Simulation summary

Formula & Space group & Theory & Result \\
\hline
Cu8As & #139 & r²SCAN+rVV10 & theoretical band-gap energy 0.00 eV \\
Bi2MgMnO6 & #146 & r²SCAN+U & magnetic moment 0.00 Bohr magnetons per atom \\
NdW6Se8 & #148 & r²SCAN+rVV10, from the Fermi surface & mean plasma frequency 1.37 eV \\
Zn2TeSe & P-4m2 & r²SCAN+rVV10 & elastic shear modulus 27 GPa; Young's modulus of elasticity 70 GPa \\
SmRhSn & #189 & DFT (r2SCAN) & average volume per atom 21.7 Å3/atom \\
Ni3Sn-type La3Al(21-30) slab & #194 & DFT (r2SCAN) & WF 2.65 eV \\
Pd6Ag2P & #225 & DFT (r2SCAN) & λ × mean-squared phonon energy from r2SCAN (SOC correction included, if any) 62 meV²; α²F-weighted log-average phonon energy from r2SCAN, including any correction for SOC 10.5 meV \\
half-Heusler YPtSb & - & hybrid DFT (HSE06) & κ_lat (a axis, 300 K, HSE06 BTE) 5.11 W m-1 K-1; bb component of the lattice thermal conductivity tensor at 300 K (BTE with HSE06 force constants) 5.11 W m-1 K-1; c-axis κl at T = 300 K obtained by solving the BTE at the HSE06 level 5.11 W m-1 K-1; phonon mean free path at which the normalized cumulative κL reaches 0.5 (BTE with HSE06, T = 300 K) 37.9 nm; average isotopically pure lattice thermal conductivity at 300 K (BTE, HSE06) 5.14 W m-1 K-1; Γ_4ph/Γ_total of heat-carrying modes (300 K, BTE, HSE06) 6.2 % \\